First-principles data

[PBE] SiO2 (silica) (I41/amd, tetragonal) (remark: doubtful: it includes the strain energy of another functional's geometry): total-energy difference E − E_Pccn = 230.2 meV per atom
[TPSS] GeO2 (germanium dioxide) (Fm-3m, cubic) (remark: doubtful: it includes the strain energy of another functional's geometry): total-energy difference E − E_Pccn = 403.0 meV per atom